DFT results

Calculations on substitutional sulfur on the nitrogen site (S_{N}) in Si2CN4 (silicon carbodiimide nitride) [Aea2] (Wyckoff 8b site, 1-fold coordinated by C, mean neighbour distance 1.21 Å) with r²SCAN with HSE06 band edges (remark: this method missed its lab check) yield a highest stable charge of 1 e and a lowest stable charge of -1 e.